DFT (PBEsol) run on amorphous SiO2 with a surface OH density of 4.1 nm⁻², band of the Si-O stretch of O bonded to Hf and Si (mixed with the antisymmetric Hf-O stretch of O bonded to Hf and Si; the lower in wavenumber of 2 such; one mode per cell) at the reacting site after the step (O)2HfCl2* + H2O → (O)2HfCl(OH)* + HCl (earlier: HfCl4 binds at O-H and loses Cl as HCl, then the grafted group loses Cl as HCl to another O-H), supercell cross-section 1.5 nm² (remark: one small patch, and a learned potential made the glass; the product may have lower forms) finished: average bond length for the stretching mode = 1.608 Å